First-principles data

According to r2SCAN+rVV10, the ligand transfer F* + TiCl4 → Cl* + TiFCl3, which hands Cl to a top Ga atom (originally bonded to 3 N and 3 F) on GaN(0001) with 75 % F coverage relative to top-layer Ga (surface area of 1.40 nm² per cell) (remark: other bonds change too; the polar slab has an unscreened field) has a length of the new Cl-Ga bond in the product of 2.59 Å.
According to RPBE//r2SCAN+rVV10, the reaction Hf(NMe2)* + 3 F* → HfF3(NMe2)(g) at the added Hf atom (originally bonded to 6 F) on HfF₄(100) with one added HfF₄ unit (surface area of 1.52 nm² per cell) (remark: not checked against measurements) has a desorption energy of the etch product of -0.06 eV.
According to r2SCAN on HSE06 geometries, a F–Mg defect pair (F_{O}–Mg_{Hf}) in hafnium oxide (HfO₂) [Pca2₁] (charge 0, spin 1/2, on the O site with 3 Hf at a mean 2.10 Å, about C1 symmetry, nucleus: O with 1 Mg at 2.10 Å and 2 Hf at 2.24 to 2.27 Å, with the most spin) (remark: this charge is never the stable one; the electron may be partly the host's own) has a quadrupole coupling eQVzz/h of ¹⁷O of -12.9 MHz and a net spin on the atom (in its Voronoi cell) of 0.765 electrons.
According to r2SCAN+rVV10, polar o-Hf₀.₇₅Zr₀.₂₅O₂ with 3.12% of the cations replaced by Si (fully relaxed, one Hf₂₃Zr₈SiO₆₄ special quasirandom structure (SQS), single-domain, x_1 along the long axis and x_3 along P, with P referenced to fluorite) has a clamped-ion piezoelectric constant e33 of 0.60 C/m², an internal-strain part of the piezoelectric constant e33 of -2.18 C/m² and a clamped-ion elastic constant C33 of 453 GPa.
At the r2SCAN+rVV10 level, the band of the less bonded N-H stretch of hydrogen-bonded NH2 bonded to Hf and Si (one mode per cell) at the reacting site after the step N-H* + HfI4 → N-HfI3* + HI on β-phase Si₃N₄ (0001) surface with areal densities of 6.0 NH₂/nm² and 6.0 NH/nm² (in-plane cell area of 1.5 nm²) (remark: the product may have lower forms) shows a mean length of the stretching bonds of 1.022 Å, a Cartesian force constant between the bond's two atoms (along the bond) of 38.1 eV/Å² and a hydrogen-bond length from H to I of 2.76 Å.
At the PBEsol on HSE06 geometries level, substitutional Cr (Cr_{Ge}) in α-germanium (at the experimental lattice, charge 0, S = 1, approximate Td symmetry) (remark: may be spin-contaminated) shows a net spin on all the Cr atoms of 2.94 electrons and a net spin on all the Ge atoms of -0.94 electrons.
According to r2SCAN, the tetragonal polymorph of ZrO₂ (P42/nmc) with 3.12% of its cation sites taken by Sr and 3.12% by W (cell and ions relaxed to zero stress, single Zr₃₀SrWO₆₄ SQS cell) (remark: the same calculation in r2SCAN+rVV10 missed its lab check) has an energy relative to the polar Pca21 phase of 9.9 meV per formula unit.
According to r2SCAN molecular dynamics, one impact of a neutral 25 eV Kr atom on single-layer MoS₂ nanosheet (0 K slab, normal-incidence trajectory whose line lies 1.44 Å and 1.89 Å from two S atoms at the top) (remark: not checked against measurements; one trajectory, not a mean) has a kinetic energy of the reflected Kr of 8.39 eV, a share of its energy that the reflected Kr keeps of 33.5 %, an exit angle of the reflected Kr (from the normal) of 13 degrees and a scattering angle of the reflected Kr (from its incident direction) of 167 degrees.
At the r2SCAN+rVV10 level, Fe/Pd(100) (single adatom) (remark: this method missed its lab check on barriers; the slab's magnetism may be an artefact) shows a hopping diffusion barrier in the easiest direction of 1.154 eV and a barrier for exchange with a surface atom of 0.696 eV.
At the ωB97M-V//ωB97X-D3(BJ) level, the gas-phase ligand exchange MoCp2Cl2 + BH3 → MoHCp2Cl + BH2Cl (remark: not checked against measurements) shows an activation enthalpy at 298 K (from separated reactants, singlet path) of 44.3 kJ/mol.
At the PBEsol ΔSCF on r2SCAN+rVV10 geometries level, a C atom (bonded to 3 H and N; one of 2 alike) of intact adsorbed HNMe2 on adsorbate-free cubic-phase TaN(100) with structural distortion (coverage 0.65 × 10¹⁴ cm⁻²) (remark: its lab check passed, but had no case like this; the thin slab distorts; the surface is metastable, as it has a lower form; the slab is probably too thin, so it may be 0.4 eV off) shows a core-level C 1s binding energy (from the Fermi level, calibrated to one measured line) of 286.75 eV.
At the HSE06 level, a Cl–Zr defect pair (Cl_{O}–Zr_{Al}) in alpha-alumina [R3̄c] (charge 0, spin 1, about C1 symmetry, nucleus: O with 3 Al at 1.79 to 1.90 Å and 1 Zr at 2.11 Å, 2.11 Å from the atom with the most spin) (remark: the ground state is unsure) shows a principal ¹⁷O hyperfine value (smallest in size) of 2.35 MHz, a principal ¹⁷O hyperfine value (middle in size) of 3.92 MHz, a principal ¹⁷O hyperfine value (largest in size) of -5.52 MHz and a core-polarization part of the isotropic ¹⁷O hyperfine coupling of 1.84 MHz.